Simulation summary

| Formula | Symmetry | System | Method | Result |
|---|---|---|---|---|
| tetragonal NiPtAuZn | P4/mmm | 2 + 2 superlattice | AM05 | net spin moment 0.10 μ_B/atom |
| triclinic Lu2TaNbO8 | P-1 | 2 + 2 superlattice | DFT-HSE06 | calculated band gap 5.36 eV |